Relaxed structures from a DFT study of Al on Ga's site at the As core of the 30° Shockley partial in GaAs (F-43m)

They can include metastable forms and reference structures, such as a clean host or a free molecule. Learned potentials proposed many of the starting structures, and made any amorphous part.

The defect in the dipole's cell (AlAs288Ga287, charge -2), relaxed in r2SCAN:
576
Lattice="21.4436 -19.6645 0.9696 20.3312 19.6645 -0.8532 0 0 16.0337" pbc="T T T"
As 12.497 9.406 -0.363
Ga 28.731 10.262 -0.282
As 17.19 6.127 -0.187
As 24.155 6.13 -0.153
Ga 19.509 6.94 -0.152
Ga 26.461 6.954 -0.204
As 19.492 9.395 -0.164
As 26.434 9.407 -0.206
Ga 14.829 10.214 -0.235
Ga 21.809 10.214 -0.156
As 14.856 12.676 -0.206
Ga 17.242 3.67 -0.121
Ga 24.217 3.677 -0.1
As 21.821 12.67 -0.119
Ga 17.189 13.487 -0.131
Ga 24.137 13.496 -0.146
As 24.178 15.949 -0.07
As 17.252 15.942 -0.044
Ga 19.585 16.774 -0.015
As 12.768 -0.43 0.127
Ga 15.062 0.401 0.058
Ga 26.86 -2.858 0.234
Ga 12.922 -2.873 0.279
As 31.643 -3.586 0.393
Ga 10.679 -6.108 0.478
Ga 31.624 -6.069 0.493
As 10.628 -3.658 0.486
As 8.389 -6.967 0.604
Ga 6.167 -2.89 0.725
Ga 33.999 -2.808 0.862
As 6.344 -0.431 0.862
Ga 4.058 0.414 0.95
As 41.205 -0.427 1.11
Ga 38.924 0.412 1.167
As 4.243 2.875 1.203
As 34.159 -0.365 1.282
Ga 6.599 3.678 1.274
As 6.645 6.142 1.369
Ga 34.489 3.749 1.507
As 34.529 6.19 1.535
Ga 8.991 6.925 1.551
Ga 11.329 10.251 1.615
As 11.385 2.794 1.681
As 32.188 2.998 1.674
As 13.679 6.113 1.72
Ga 29.909 7.01 1.671
As 29.892 9.449 1.694
Ga 13.707 3.643 1.794
Ga 27.678 3.686 1.848
As 27.623 6.142 1.79
Ga 16.004 6.935 1.802
As 15.999 9.396 1.782
As 22.966 9.394 1.844
Ga 18.324 10.211 1.837
Ga 25.276 10.216 1.809
As 25.274 12.665 1.847
As 18.428 2.854 1.903
As 25.382 2.859 1.907
Ga 20.738 3.67 1.915
As 20.679 6.124 1.859
Ga 22.991 6.941 1.852
As 18.344 12.669 1.875
Ga 20.667 13.491 1.894
As 23.221 -0.42 2.042
As 30.041 -0.408 1.951
Ga 18.558 0.402 2.039
Ga 25.518 0.405 2.005
As 20.722 15.947 1.978
Ga 23.046 16.783 1.958
As 16.264 -0.418 2.067
Ga 11.534 0.348 2.114
As 18.73 -16.789 2.211
Ga 21.046 -15.961 2.179
As 21.044 -3.687 2.185
Ga 16.385 -2.869 2.2
Ga 23.354 -2.872 2.188
As 21.11 -13.505 2.253
Ga 16.501 -12.667 2.311
Ga 23.433 -12.687 2.264
As 16.505 -10.219 2.332
As 23.453 -10.23 2.29
Ga 18.814 -9.405 2.289
Ga 25.78 -9.419 2.333
As 18.791 -6.954 2.269
As 25.77 -6.96 2.305
Ga 14.148 -6.14 2.338
Ga 21.102 -6.139 2.254
As 14.092 -3.693 2.281
As 28.052 -3.68 2.282
Ga 30.372 -2.821 2.318
Ga 11.87 -9.403 2.442
Ga 28.095 -6.137 2.376
Ga 32.166 0.657 2.375
As 30.452 -10.26 2.48
As 11.845 -6.958 2.455
As 32.794 -6.935 2.534
Ga 7.247 -6.17 2.638
Ga 9.538 -2.851 2.578
As 7.261 -3.736 2.711
Ga 35.135 -6.151 2.757
As 35.19 -3.692 2.844
Ga 37.547 -2.892 2.939
As 2.873 -0.415 2.946
Ga 7.482 0.393 2.907
Ga 0.58 0.414 3.016
As 37.782 -0.438 3.152
Ga 35.502 0.365 3.248
As 9.629 -0.548 3.283
As 7.756 2.842 3.287
As 35.616 2.853 3.46
Al 10.135 3.567 3.613
As 10.156 6.061 3.591
Ga 33.377 7.004 3.552
As 12.493 9.401 3.647
Ga 31.083 3.854 3.688
As 31.05 6.268 3.678
Ga 12.482 6.922 3.695
Ga 28.737 10.23 3.725
As 14.929 2.833 3.835
As 28.841 2.865 3.84
As 17.189 6.123 3.821
Ga 26.463 6.952 3.801
As 19.49 9.393 3.843
As 26.433 9.4 3.801
Ga 14.824 10.216 3.774
As 14.848 12.681 3.805
As 21.915 2.852 3.928
Ga 17.24 3.667 3.887
Ga 24.216 3.671 3.906
As 24.158 6.125 3.853
Ga 19.508 6.937 3.856
Ga 21.807 10.212 3.852
As 21.816 12.667 3.889
Ga 17.181 13.488 3.882
Ga 24.13 13.492 3.865
As 24.169 15.946 3.945
As 19.757 -0.418 4.045
Ga 22.051 0.4 4.032
Ga 28.912 0.383 3.976
As 17.238 15.945 3.975
Ga 19.57 16.777 3.996
As 12.84 -0.439 4.141
As 26.629 -0.421 4.052
Ga 15.119 0.381 4.082
As 22.191 -16.786 4.174
Ga 17.579 -15.965 4.232
Ga 24.526 -15.964 4.184
As 17.571 -3.689 4.201
As 24.533 -3.694 4.216
Ga 19.871 -2.869 4.175
Ga 26.849 -2.866 4.25
As 17.642 -13.507 4.298
As 24.591 -13.504 4.268
Ga 19.954 -12.687 4.265
Ga 26.926 -12.694 4.334
As 19.97 -10.23 4.29
Ga 15.348 -9.406 4.344
Ga 22.286 -9.414 4.29
As 15.324 -6.961 4.327
As 22.269 -6.959 4.268
Ga 17.627 -6.139 4.271
Ga 24.589 -6.148 4.293
Ga 12.945 -2.886 4.304
As 13.043 -10.224 4.42
As 26.953 -10.228 4.353
As 29.298 -6.935 4.407
As 31.657 -3.584 4.398
Ga 29.288 -9.412 4.458
Ga 10.715 -6.199 4.512
Ga 31.628 -6.068 4.499
As 10.681 -3.774 4.53
As 8.4 -6.997 4.615
Ga 6.15 -2.877 4.743
Ga 34.037 -2.846 4.854
As 6.27 -0.413 4.894
Ga 32.249 0.653 4.858
Ga 4.002 0.417 4.99
As 41.169 -0.422 5.12
Ga 38.877 0.412 5.198
As 4.229 2.876 5.222
As 34.369 -0.431 5.276
Ga 6.586 3.679 5.282
As 6.64 6.142 5.382
Ga 34.509 3.754 5.48
As 34.535 6.193 5.534
As 32.225 2.977 5.637
Ga 8.987 6.922 5.556
Ga 11.327 10.251 5.623
As 11.377 2.757 5.686
As 13.672 6.097 5.726
Ga 29.903 7.008 5.713
As 29.894 9.44 5.719
Ga 13.71 3.624 5.8
Ga 27.669 3.685 5.827
As 27.617 6.139 5.799
Ga 16.001 6.926 5.808
As 15.994 9.388 5.788
Ga 18.321 10.204 5.845
Ga 25.273 10.205 5.817
As 30.239 -0.35 5.947
As 18.44 2.854 5.907
As 25.375 2.856 5.916
Ga 20.746 3.67 5.922
As 20.682 6.123 5.866
Ga 22.993 6.938 5.857
As 22.962 9.389 5.852
As 18.34 12.66 5.88
As 25.264 12.651 5.855
Ga 20.661 13.485 5.901
Ga 18.615 0.404 6.044
Ga 25.482 0.402 6.04
As 20.709 15.939 5.983
Ga 23.026 16.777 5.966
As 16.341 -0.429 6.067
As 23.196 -0.424 6.063
As 18.717 -16.788 6.223
Ga 21.037 -15.961 6.19
As 21.042 -3.689 6.194
Ga 16.419 -2.88 6.207
Ga 23.35 -2.874 6.198
Ga 11.613 0.323 6.153
As 21.105 -13.503 6.263
Ga 16.506 -12.666 6.315
Ga 23.429 -12.685 6.273
As 16.506 -10.219 6.339
As 23.453 -10.226 6.299
Ga 18.814 -9.406 6.298
Ga 25.781 -9.412 6.346
As 18.791 -6.955 6.278
As 25.776 -6.951 6.315
Ga 14.173 -6.167 6.346
Ga 21.1 -6.141 6.264
As 14.135 -3.721 6.281
As 28.074 -3.66 6.287
Ga 30.399 -2.783 6.317
Ga 28.104 -6.123 6.383
As 30.449 -10.262 6.491
Ga 11.891 -9.469 6.453
As 11.892 -7.045 6.46
As 32.789 -6.935 6.544
Ga 7.238 -6.199 6.637
Ga 9.552 -3.025 6.599
As 7.235 -3.764 6.718
Ga 35.128 -6.15 6.775
As 35.172 -3.689 6.878
Ga 37.523 -2.878 6.957
As 2.817 -0.421 6.959
Ga 0.548 0.419 7.018
Ga 7.34 0.401 6.964
As 9.526 -0.634 7.223
As 37.699 -0.417 7.195
Ga 35.407 0.447 7.331
As 7.755 2.832 7.3
As 35.595 2.906 7.481
Ga 10.154 3.569 7.621
As 10.155 6.062 7.598
Ga 33.381 6.973 7.568
Ga 31.083 3.728 7.676
As 31.071 6.178 7.679
Ga 12.485 6.919 7.701
As 12.492 9.398 7.653
Ga 28.729 10.234 7.734
As 14.946 2.839 7.839
As 28.811 2.885 7.839
As 17.193 6.126 7.828
Ga 26.459 6.942 7.812
As 26.431 9.392 7.81
Ga 14.825 10.209 7.781
As 14.851 12.671 7.81
Ga 28.995 0.44 7.912
As 21.917 2.852 7.94
Ga 17.255 3.671 7.89
Ga 24.218 3.673 7.916
As 24.154 6.125 7.864
Ga 19.512 6.939 7.863
As 19.489 9.393 7.853
Ga 21.806 10.209 7.861
As 21.809 12.663 7.898
Ga 17.182 13.483 7.886
Ga 24.123 13.484 7.873
As 24.147 15.935 7.95
As 26.695 -0.41 8.032
As 17.24 15.939 7.972
Ga 19.569 16.773 8.002
As 12.952 -0.466 8.101
As 19.758 -0.419 8.073
Ga 15.2 0.394 8.052
Ga 22.046 0.399 8.057
As 22.183 -16.784 8.184
Ga 17.577 -15.958 8.248
Ga 24.517 -15.956 8.199
As 17.58 -3.695 8.22
As 24.539 -3.685 8.224
Ga 19.877 -2.871 8.189
As 17.638 -13.5 8.31
As 24.586 -13.499 8.279
Ga 19.951 -12.683 8.276
As 19.969 -10.226 8.301
Ga 22.286 -9.41 8.299
As 15.331 -6.973 8.346
As 22.271 -6.954 8.277
Ga 17.631 -6.146 8.286
Ga 24.592 -6.141 8.302
Ga 12.989 -2.921 8.291
Ga 26.858 -2.858 8.251
Ga 26.924 -12.7 8.35
As 13.047 -10.254 8.447
As 26.952 -10.233 8.365
Ga 15.347 -9.42 8.358
As 29.294 -6.937 8.417
As 31.642 -3.584 8.41
Ga 29.285 -9.414 8.468
Ga 10.74 -6.303 8.486
Ga 31.623 -6.068 8.51
As 10.758 -3.901 8.492
As 8.397 -7 8.619
Ga 6.12 -2.892 8.749
Ga 33.999 -2.806 8.878
As 6.159 -0.427 8.927
Ga 3.915 0.429 9
As 41.176 -0.427 9.124
Ga 38.903 0.413 9.181
As 4.222 2.877 9.231
As 34.163 -0.363 9.298
Ga 6.599 3.654 9.309
As 6.642 6.124 9.396
Ga 34.489 3.748 9.53
As 34.528 6.189 9.565
Ga 8.987 6.914 9.569
Ga 11.327 10.248 9.63
As 11.427 2.789 9.692
As 32.188 2.997 9.694
As 13.688 6.12 9.732
Ga 29.909 6.999 9.69
As 29.896 9.435 9.713
As 9.579 -0.639 9.798
Ga 13.739 3.657 9.805
As 27.622 6.136 9.808
Ga 16.013 6.939 9.817
As 15.999 9.398 9.798
Ga 25.276 10.211 9.823
As 18.438 2.856 9.918
As 25.381 2.857 9.926
Ga 20.745 3.672 9.931
Ga 27.677 3.681 9.867
As 20.682 6.125 9.875
Ga 22.993 6.94 9.868
As 22.965 9.392 9.86
Ga 18.324 10.211 9.854
As 18.338 12.667 9.892
As 25.272 12.659 9.857
Ga 20.659 13.486 9.912
As 30.042 -0.407 9.97
Ga 25.518 0.404 10.028
As 20.702 15.941 9.995
Ga 23.019 16.776 9.977
As 16.321 -0.423 10.09
As 23.219 -0.42 10.07
Ga 11.777 0.362 10.062
Ga 18.599 0.405 10.065
As 18.72 -16.788 10.229
Ga 21.035 -15.957 10.199
As 21.045 -3.686 10.209
Ga 16.42 -2.876 10.218
Ga 23.355 -2.871 10.209
As 21.104 -13.501 10.272
Ga 16.5 -12.669 10.333
Ga 23.426 -12.683 10.285
As 23.45 -10.226 10.308
Ga 18.813 -9.406 10.311
As 18.792 -6.954 10.295
As 25.768 -6.959 10.324
Ga 21.102 -6.139 10.276
As 14.137 -3.717 10.299
As 28.051 -3.679 10.299
Ga 30.371 -2.82 10.336
As 16.504 -10.22 10.358
Ga 25.777 -9.417 10.355
Ga 14.17 -6.165 10.356
Ga 28.093 -6.136 10.394
Ga 9.584 -3.02 10.445
Ga 32.169 0.657 10.394
As 30.449 -10.267 10.497
Ga 11.891 -9.465 10.472
As 11.889 -7.039 10.486
As 32.791 -6.937 10.55
Ga 7.246 -6.182 10.643
As 7.259 -3.743 10.708
Ga 35.133 -6.152 10.773
As 35.187 -3.693 10.861
Ga 7.506 0.352 10.88
Ga 37.543 -2.892 10.959
As 2.782 -0.424 10.982
Ga 0.516 0.42 11.045
As 37.781 -0.439 11.176
Ga 35.502 0.364 11.271
As 7.811 2.795 11.303
As 35.614 2.852 11.483
Ga 10.186 3.568 11.634
As 10.166 6.062 11.603
Ga 33.378 7.006 11.589
Ga 31.083 3.854 11.708
As 31.05 6.269 11.7
Ga 12.491 6.926 11.71
As 12.495 9.404 11.661
Ga 28.739 10.235 11.737
As 17.194 6.128 11.837
Ga 26.464 6.954 11.818
As 26.435 9.402 11.817
Ga 14.826 10.218 11.791
As 14.848 12.682 11.822
As 14.939 2.85 11.851
As 21.914 2.854 11.948
As 28.841 2.866 11.859
Ga 17.251 3.672 11.901
Ga 24.215 3.672 11.924
As 24.159 6.126 11.871
Ga 19.512 6.94 11.872
As 19.492 9.395 11.86
Ga 21.809 10.213 11.869
As 21.817 12.667 11.903
Ga 17.181 13.488 11.901
Ga 24.131 13.492 11.877
As 24.171 15.943 11.947
Ga 28.914 0.384 11.995
As 17.236 15.944 11.995
Ga 19.568 16.776 12.019
As 12.854 -0.436 12.129
As 19.75 -0.415 12.088
As 26.63 -0.42 12.073
Ga 15.126 0.399 12.058
Ga 22.047 0.402 12.062
As 22.179 -16.784 12.193
Ga 24.517 -15.958 12.21
As 17.571 -3.685 12.237
As 24.533 -3.692 12.236
Ga 19.871 -2.867 12.202
Ga 17.575 -15.965 12.254
As 17.641 -13.506 12.32
As 24.585 -13.5 12.288
Ga 19.952 -12.685 12.286
As 19.968 -10.229 12.311
Ga 22.285 -9.413 12.31
As 22.269 -6.958 12.289
Ga 17.626 -6.136 12.298
Ga 24.588 -6.145 12.313
Ga 12.955 -2.89 12.283
Ga 26.849 -2.865 12.269
Ga 26.926 -12.703 12.359
As 26.954 -10.235 12.371
Ga 15.347 -9.403 12.372
As 15.323 -6.956 12.363
As 29.298 -6.937 12.423
As 31.657 -3.585 12.415
As 13.043 -10.221 12.474
Ga 29.287 -9.414 12.475
Ga 10.717 -6.194 12.475
Ga 31.628 -6.07 12.516
As 10.693 -3.765 12.475
As 8.403 -6.991 12.622
Ga 6.147 -2.871 12.749
Ga 34.037 -2.847 12.873
As 6.265 -0.413 12.884
Ga 32.251 0.652 12.878
Ga 3.995 0.413 12.96
As 41.158 -0.424 13.163
Ga 38.871 0.41 13.23
As 4.24 2.869 13.227
As 34.37 -0.433 13.298
Ga 6.617 3.635 13.304
As 6.651 6.113 13.392
Ga 34.509 3.754 13.504
As 34.536 6.194 13.564
Ga 8.991 6.917 13.571
Ga 11.328 10.25 13.639
As 9.443 -0.569 13.728
As 11.417 2.791 13.711
As 32.226 2.977 13.656
As 13.687 6.123 13.742
Ga 29.905 7.021 13.731
As 29.89 9.458 13.738
Ga 13.723 3.658 13.817
Ga 27.67 3.691 13.845
As 27.619 6.147 13.817
Ga 16.011 6.94 13.825
As 16.002 9.399 13.805
Ga 25.276 10.215 13.832
As 18.431 2.856 13.929
As 25.375 2.859 13.935
Ga 20.741 3.67 13.942
As 20.681 6.124 13.884
Ga 22.993 6.941 13.875
As 22.966 9.393 13.868
Ga 18.328 10.211 13.862
As 18.348 12.667 13.898
As 25.273 12.663 13.865
Ga 20.67 13.49 13.918
As 30.241 -0.35 13.965
As 20.725 15.944 13.999
Ga 23.048 16.78 13.979
As 16.262 -0.413 14.103
As 23.196 -0.422 14.087
Ga 11.612 0.343 14.105
Ga 18.56 0.405 14.072
Ga 25.483 0.405 14.061
As 18.716 -16.789 14.242
Ga 21.035 -15.961 14.21
As 21.04 -3.687 14.219
Ga 16.39 -2.865 14.229
Ga 23.349 -2.873 14.219
As 21.105 -13.504 14.282
Ga 16.506 -12.664 14.338
Ga 23.429 -12.684 14.294
As 23.454 -10.225 14.317
Ga 18.814 -9.404 14.319
As 18.79 -6.953 14.302
As 25.778 -6.951 14.33
Ga 21.1 -6.139 14.285
As 14.097 -3.688 14.308
As 28.075 -3.66 14.304
Ga 30.4 -2.784 14.335
As 16.506 -10.216 14.365
Ga 25.782 -9.412 14.361
Ga 14.149 -6.136 14.367
Ga 28.106 -6.124 14.4
As 30.451 -10.266 14.503
Ga 11.871 -9.4 14.486
As 11.847 -6.955 14.498
Ga 9.535 -2.852 14.477
As 32.789 -6.936 14.561
Ga 7.245 -6.173 14.645
As 7.262 -3.741 14.711
Ga 35.13 -6.15 14.793
As 35.174 -3.69 14.897
Ga 7.572 0.371 14.917
Ga 37.526 -2.88 14.978
As 2.869 -0.42 14.974
Ga 0.587 0.415 15.041
As 37.7 -0.42 15.224
As 7.792 2.822 15.328
Ga 35.408 0.444 15.354
As 35.599 2.901 15.499
Ga 10.165 3.59 15.633
As 10.163 6.078 15.613
Ga 33.373 6.998 15.585
Ga 31.083 3.735 15.693
As 31.07 6.186 15.696
Ga 12.49 6.928 15.72
Ga 28.997 0.443 15.928
As 14.926 2.851 15.862
As 28.812 2.888 15.856
As 26.699 -0.409 16.047
As 21.914 2.854 15.958
As 19.733 -0.417 16.088
Ga 22.028 0.401 16.072
As 22.195 -16.786 16.196
Ga 24.531 -15.964 16.207
As 17.559 -3.686 16.238
As 24.542 -3.686 16.24
Ga 19.861 -2.869 16.207
Ga 17.579 -15.96 16.266
As 17.641 -13.502 16.328
As 24.593 -13.505 16.293
Ga 19.954 -12.684 16.294
As 19.972 -10.227 16.318
Ga 22.289 -9.411 16.317
As 22.274 -6.955 16.294
Ga 17.618 -6.137 16.302
Ga 24.594 -6.142 16.318
Ga 26.932 -12.702 16.354
As 26.955 -10.234 16.374
Ga 15.34 -9.403 16.375
As 15.313 -6.954 16.362
As 29.296 -6.938 16.433
As 13.033 -10.22 16.464
Ga 29.288 -9.415 16.481
